* 4H-Ge, (0001) in-plane biaxial strain of +2%: Tersoff (force field) total energy per atom referenced to zero strain 9.984 meV per atom, average in-plane normal stress (+ tensile, − compressive) 3.411 GPa
* Si2GeO6 (C222), +2.25% biaxial strain in the (001) plane: vdW-DF2 (remark: doubtful) harmonic average of the effective mass of holes over crystal directions 2.829 m₀